rhombohedral silver chloride (AgCl) (R3m), (11-20) facet, 6.3 Å film by DFT-HSE06 => computed min. direct gap 3.193 eV [experiment: bulk AgCl (Fm-3m): smallest direct gap = 5.15 eV (single crystal, direct transition at zone centre)]